Computed values

| Crystal | Symmetry | Case | Theory | Remark | ΔE_sub [eV] |
|---|---|---|---|---|---|
| trigonal WMoS2Se2 | No. 156 | Bi atom occupying a Se lattice site (site 1 of 4), 1 out of 12 | vdW-DF-cx | doubtful: it includes the strain energy of another functional's geometry | 2.23 |
| InGa2Al3As6 | P1 | Sb substituting for As (site 4 of 6), 1 in 12 | PBE | - | 0.59 |